Computed values

1. orthorhombic Ni2CrS4 in Imma: r2SCAN (remark: metallic, and in good metals electrons carry most of the heat) bulk over shear modulus 2.07, longitudinal sound speed 5.65 km/s, transverse sound speed 3.06 km/s, mean sound speed 3.42 km/s, Debye temperature 404 K, minimum lattice thermal conductivity 1.0 W/(m K)
2. hexagonal BaSrSn in P-62m: r2SCAN (remark: metallic, and in good metals electrons carry most of the heat) bulk over shear modulus 1.49, longitudinal sound speed 3.28 km/s, transverse sound speed 1.95 km/s, mean sound speed 2.16 km/s, Debye temperature 186 K, minimum lattice thermal conductivity 0.33 W/(m K)
3. monoclinic C4H7LiO2 in P21/c: r2SCAN+rVV10 bulk over shear modulus 2.00, longitudinal sound speed 4.17 km/s, transverse sound speed 2.29 km/s, mean sound speed 2.55 km/s, Debye temperature 369 K, minimum lattice thermal conductivity 1.2 W/(m K)
4. Ti3Mn in Immm: r2SCAN (remark: metallic, and in good metals electrons carry most of the heat) bulk over shear modulus 1.94, longitudinal sound speed 6.69 km/s, transverse sound speed 3.70 km/s, mean sound speed 4.12 km/s, Debye temperature 495 K, minimum lattice thermal conductivity 1.3 W/(m K)
5. tetragonal Ca2Sb in I4/mmm: r2SCAN+rVV10 bulk over shear modulus 1.29, longitudinal sound speed 4.71 km/s, transverse sound speed 2.91 km/s, mean sound speed 3.21 km/s, Debye temperature 303 K, minimum lattice thermal conductivity 0.59 W/(m K)
6. orthorhombic RbAgSe4 in P212121: r2SCAN+rVV10 bulk over shear modulus 1.81, longitudinal sound speed 2.63 km/s, transverse sound speed 1.48 km/s, mean sound speed 1.65 km/s, Debye temperature 161 K, minimum lattice thermal conductivity 0.34 W/(m K)
7. tetragonal Zr6RuPt in I4/mmm: r2SCAN (remark: metallic, and in good metals electrons carry most of the heat) bulk over shear modulus 2.74, longitudinal sound speed 4.60 km/s, transverse sound speed 2.28 km/s, mean sound speed 2.56 km/s, Debye temperature 278 K, minimum lattice thermal conductivity 0.68 W/(m K)
8. triclinic NiAlW2O8 in P1: r2SCAN+U bulk over shear modulus 2.14, longitudinal sound speed 6.54 km/s, transverse sound speed 3.51 km/s, mean sound speed 3.92 km/s, Debye temperature 536 K, minimum lattice thermal conductivity 1.6 W/(m K)
9. rhombohedral ScHfPTe in R3m: r2SCAN (remark: metallic, and in good metals electrons carry most of the heat) bulk over shear modulus 1.69, longitudinal sound speed 4.79 km/s, transverse sound speed 2.76 km/s, mean sound speed 3.06 km/s, Debye temperature 329 K, minimum lattice thermal conductivity 0.75 W/(m K)
10. monoclinic silicon disulfide in P21/c: r2SCAN+rVV10 bulk over shear modulus 1.72, longitudinal sound speed 3.88 km/s, transverse sound speed 2.22 km/s, mean sound speed 2.47 km/s, Debye temperature 259 K, minimum lattice thermal conductivity 0.57 W/(m K)
11. orthorhombic Rb3Cu2Cl7 in Ccce: r2SCAN+rVV10 bulk over shear modulus 2.18, longitudinal sound speed 3.31 km/s, transverse sound speed 1.77 km/s, mean sound speed 1.98 km/s, Debye temperature 199 K, minimum lattice thermal conductivity 0.44 W/(m K)
12. tetragonal Sr2MnPd3Ge4 in P-4m2: r2SCAN (remark: metallic, and in good metals electrons carry most of the heat) bulk over shear modulus 2.58, longitudinal sound speed 4.29 km/s, transverse sound speed 2.17 km/s, mean sound speed 2.43 km/s, Debye temperature 267 K, minimum lattice thermal conductivity 0.65 W/(m K)